First-principles data

[r²SCAN+U] MnNaF5 [No. 12]: density = 3.05 g/cm³, energy above competing phases = 26 meV/atom
[r2SCAN meta-GGA] CoFeAs4 [No. 10]: density = 7.49 g/cm³, energy above competing phases = 18 meV/atom, cohesive energy = 3.69 eV/atom, states at Fermi level = 0.119 per eV per atom
[r2SCAN meta-GGA] Pt5FeMn3Sc [No. 109]: density = 13.66 g/cm³, energy above competing phases = 104 meV/atom, cohesive energy = 5.40 eV/atom, states at Fermi level = 0.37 per eV per atom
[r2SCAN meta-GGA] PbLu3C [No. 221]: density = 11.51 g/cm³, cohesive energy = 5.37 eV/atom, states at Fermi level = 0.43 per eV per atom
[r²SCAN+U] Mn5O8 [No. 44]: density = 4.55 g/cm³; vs experimental value: Mn5O8 (monoclinic, C2/m): density = 4.85 g/cm³ (293 K)
[r2SCAN meta-GGA] Hg2MnBa6Ge [No. 129]: density = 5.18 g/cm³, energy above competing phases = 40 meV/atom, cohesive energy = 2.44 eV/atom, states at Fermi level = 0.69 per eV per atom
[r2SCAN meta-GGA] MgB2ON2 [No. 36]: density = 3.14 g/cm³, energy above competing phases = 302 meV/atom, cohesive energy = 6.03 eV/atom
[r²SCAN+rVV10] Cd4Pb3Te2I10 [No. 164]: density = 6.19 g/cm³, energy above competing phases = 31 meV/atom, cohesive energy = 2.45 eV/atom